PBEsol on HSE06 geometries gives Rh on Ga's site in wurtzite GaN (space group P63mc) (charge +1, spin 1/2, about C1 symmetry, nucleus: Ga with 4 N at 1.93 to 1.98 Å, 3.25 Å from the atom with the most spin) an e²qQ/h for ⁶⁹Ga of 12.1 MHz and a spin density integrated over the atom's Voronoi cell of 0.009 electrons.
DD-PBE0 on HSE06 geometries gives an Os-for-Ga substitution in β-Ga$_2$O$_3$ (charge +2, spin 3/2, on the Ga site with 6 O at a mean 2.00 Å, about Cs symmetry, nucleus: Ga with 4 O at 1.82 to 1.92 Å, 3.39 Å from the atom with the most spin) an e²qQ/h for ⁶⁹Ga of 27.3 MHz and a spin density integrated over the atom's Voronoi cell of 0.005 electrons.
PBEsol on HSE06 geometries predicts that a complex of a W-for-In substitution and a Ga-site vacancy in ZnGaInO$_4$ (space group P2/m, #10) (Ga and Zn ordered in rows, charge -1, spin 1/2, on the In site with 6 O at a mean 2.19 Å, about C1 symmetry, nucleus: Ga with 5 O at 1.79 to 2.14 Å, 3.62 Å from the atom with the most spin) (remark: sensitive to the k-mesh; the sign means little, as η is near 1) has an e²qQ/h for ⁶⁹Ga of -38.2 MHz.
PBEsol on HSE06 geometries predicts that a complex of a Ga-for-Si substitution and a Sn-for-Si substitution in α-quartz SiO$_2$ (space group P3$_2$21, #154) (charge 0, spin 1/2, about C1 symmetry, nucleus: Ga with 4 O at 1.75 to 1.98 Å, part of the defect, 1.98 Å from the atom with the most spin) has an e²qQ/h for ⁶⁹Ga of 55.8 MHz and a spin density integrated over the atom's Voronoi cell of -0.009 electrons.
DFT-HSE06 gives a complex of a Ga-for-Al substitution and an O-site vacancy in sapphire (Al$_2$O$_3$) (charge +1, spin 1/2, about C1 symmetry, nucleus: Ga with 5 O at 1.90 to 2.06 Å, part of the defect and with the most spin) (remark: this charge is never the stable one) an e²qQ/h for ⁶⁹Ga of 20.3 MHz, an asymmetry parameter η of 0.49, a spin density integrated over the atom's Voronoi cell of 0.324 electrons, an atomic s spin population ρ$_s$ (PAW sphere) of 0.067 electrons, a p-orbital spin population in the atom's PAW sphere of 0.080 electrons and a d contribution to the site's PAW-sphere spin magnetisation of 0.017 electrons.
DFT-HSE06 gives a complex of a B-for-Mg substitution and a Ga-for-Mg substitution in MgO (space group Fm$\bar{3}$m, #225) (charge +1, spin 1/2, about Cs symmetry, nucleus: Ga with 6 O at 1.96 to 2.13 Å, part of the defect, 3.47 Å from the atom with the most spin) (remark: this charge is never the stable one) an e²qQ/h for ⁶⁹Ga of -9.52 MHz, an asymmetry parameter η of 0.68, a spin density integrated over the atom's Voronoi cell of 0.000 electrons and a p-orbital spin population in the atom's PAW sphere of -0.001 electrons.
PBEsol on HSE06 geometries predicts that a complex of a Ga-for-Si substitution and a Mg-for-Si substitution in 4H-SiC (4H polytype, charge 0, spin 3/2, on the hexagonal site of Si and the quasi-cubic site of Si, about Cs symmetry, nucleus: Ga with 4 C at 1.99 Å, part of the defect, 1.99 Å from the atom with the most spin) has an e²qQ/h for ⁶⁹Ga of 7.17 MHz and a spin density integrated over the atom's Voronoi cell of 0.018 electrons.
DFT-HSE06 predicts that a complex of a Ga-for-Zr substitution and a N-for-O substitution in monoclinic ZrO$_2$ (charge -1, spin 1/2, on the O site with 3 Zr at a mean 2.09 Å, about C1 symmetry, nucleus: Ga with 5 O at 1.93 to 2.16 Å and 1 N at 1.98 Å, part of the defect, 1.98 Å from the atom with the most spin) (remark: this charge is never the stable one) has an e²qQ/h for ⁶⁹Ga of -17.9 MHz, an asymmetry parameter η of 0.66, a spin density integrated over the atom's Voronoi cell of -0.005 electrons, an atomic s spin population ρ$_s$ (PAW sphere) of -0.008 electrons, a p-orbital spin population in the atom's PAW sphere of -0.007 electrons and a d contribution to the site's PAW-sphere spin magnetisation of 0.004 electrons.